Computed values

[r2SCAN meta-GGA] BaO3Ta (space group Pm-3m): formation energy = -3.14 eV/atom
[r2SCAN+U, with Tb³⁺ and U = 5 eV] As7Se18Tb19 (space group P1), U: 5, valence: 3: band gap with the 4f electrons by r2SCAN+U = 0.48 eV